Calculated properties

Task: estimate the LDA result for a (11-20)-oriented rhombohedral MgZnSe<sub>2</sub> surface (R3m, No. 160) (slab thickness = 10.2 Å) (remark: doubtful: it includes the strain energy of another functional's geometry).
Answer: surface energy 0.53 J m-2

Task: estimate the WC result for trigonal AgAl (P-3m1, No. 164) (remark: doubtful).
Answer: DOS near E<sub>F</sub> (about ±0.2 eV) 0.321 states/eV per atom and avg. Fermi velocity v<sub>F</sub> 7.111 10⁵ m/s

Q: What does MACE-MPA-0 (machine-learned potential) give for monoclinic Nb<sub>3</sub>Co<sub>3</sub>Ni<sub>5</sub> (Cm, No. 8)?
A: The cell volume per atom is 12.7 Å³ per atom.

Task: estimate the r²SCAN+rVV10 result for a neutral nickel-on-tin antisite (NiSn) in rhombohedral Ni<sub>4</sub>AuCuSn<sub>2</sub> (R-3m, No. 166) (32 atoms per supercell, pure elements as reference).
Answer: formation enthalpy 1.36 eV

Q: What does r2SCAN give for hafnium substituting for titanium (HfTi) in monoclinic TiNb<sub>2</sub>N<sub>3</sub> (P2<sub>1</sub>/m, No. 11) (1 out of 4)?
A: The DOS near E<sub>F</sub> (about ±0.4 eV) is 0.363 states/eV per atom.

Task: estimate the PBE result for a (11-20)-oriented trigonal YScInN<sub>3</sub> surface (P3m1, No. 156) (slab thickness = 8.4 Å).
Answer: surface energy 1.96 J m-2

Task: estimate the r²SCAN+rVV10 result for a nanosheet of monoclinic BiSbSe<sub>2</sub>Te (C2/m, No. 12) (2 monolayers).
Answer: electron affinity 4.73 eV

Q: What does r2SCAN give for a (110)-oriented tetragonal V<sub>2</sub>MnCo surface (P4/mmm, No. 123) (slab thickness = 8.1 Å) (remark: doubtful)?
A: The calculated E<sub>gap</sub> is 0.00 eV.

Task: estimate the PBEsol+D3(BJ) result for a (10-10)-oriented layered hexagonal AlN surface (slab thickness = 14.3 Å) (remark: doubtful: it includes the strain energy of another functional's geometry).
Answer: surface energy 2.47 J m-2

When ZrO2 (tetragonal, P42/nmc) is measured, the mean surface energy is 0.9 J/m² (nanostructure, surface enthalpy, nanocrystalline samples, area from XRD crystallite size, oxide melt solution calorimetry).
Task: estimate the LDA result for the (101) surface of ZrO2 (P42/nmc) (11.8 Å film) (remark: doubtful: it includes the strain energy of another functional's geometry).
Answer: surface energy 1.51 J m-2

Task: estimate the PBE+D3(BJ) result for monoclinic Al<sub>2</sub>InGa<sub>2</sub>Sb<sub>5</sub> (C2, No. 5).
Answer: electron effective mass 0.04 mₑ

Q: What does PBEsol give for CsRbPt3S4 (Fmm2)?
A: The mean nearest-neighbour (NN) distance of rubidium for a coordination number of 17 is 3.773 Å.

Task: estimate the PBE result for a neutral vacancy on the oxygen sublattice (site 3 of 6) in monoclinic ordered In0.5Ga0.5AlO3 (Cm) (30-atom cell).
Answer: average outward relaxation of the first-neighbor shell around the defect 0.071 Å and max. displacement of host atoms 0.845 Å

Q: What does LDA give for a (11-20)-oriented rhombohedral B<sub>2</sub>NP surface (R3m, No. 160) (slab thickness = 7.2 Å)?
A: The ionization potential is 5.27 eV.

Task: estimate the PBEsol result for a (110)-oriented tetragonal Al<sub>2</sub>CoCu surface (P4/mmm, No. 123) (slab thickness = 4.0 Å).
Answer: surface energy 1.87 J m-2

Q: What does PET-OMAD-S (machine-learned potential) give for hexagonal SnGe (P6<sub>3</sub>mc, No. 186)?
A: The G<sub>Hill</sub> is 24.27 GPa, the Hill Young's modulus E<sub>H</sub> is 62.36 GPa, the C<sub>11</sub> is 81.63 GPa, the C<sub>12</sub> is 32.84 GPa, the C<sub>13</sub> is 28.74 GPa and the C<sub>33</sub> is 91.14 GPa.

Q: What does PBE give for a (001)-cut slab of VO<sub>2</sub> (around 7 angstroms thick, outermost vanadium swapped out for niobium)?
A: The mean nearest-neighbour distance is 1.896 Å, the geometric thickness (center to center of the outermost atoms) is 5.949 Å and the substituent–host nearest-neighbor distance in the film is 1.875 Å.

Task: estimate the PBE result for a (11-20)-oriented hexagonal CoAg surface (P-6m2, No. 187) (slab thickness = 6.8 Å).
Answer: work function 4.26 eV

Task: estimate the r2SCAN result for CaCu5-type LaNi<sub>5</sub>.
Answer: DOS near E<sub>F</sub> (about ±0.4 eV) 0.810 states/eV per atom, electron spin polarization in an energy window around E<sub>F</sub> -52.22 % and highest spin moment of any atom 0.491 μ_B

Task: estimate the optB88-vdW result for a (110)-oriented tetragonal BaSrO<sub>2</sub> surface (P4/mmm, No. 123) (slab thickness = 13.6 Å).
Answer: electron affinity 1.45 eV

Q: What does PBE give for rhombohedral In<sub>2</sub>GaAlN<sub>4</sub> (R3m, No. 160) (remark: doubtful: it includes the strain energy of another functional's geometry)?
A: The formation enthalpy is -0.31 eV/atom.

Task: estimate the PBE result for lead substituting for scandium (PbSc) in rhombohedral AuScO<sub>2</sub> (R-3m, No. 166) (1 out of 7) (remark: doubtful).
Answer: cell spin magnetic moment 1 μ_B

Q: What does PBE give for rock-salt InTe?
A: The DOS near E<sub>F</sub> (about ±0.2 eV) is 0.456 states/eV per atom.

Task: estimate the MACE-MPA-0 (machine-learned potential) result for a (110)-oriented cubic AgCdSb surface (F-43m, No. 216) (slab thickness = 9.3 Å).
Answer: surface energy 0.46 J m-2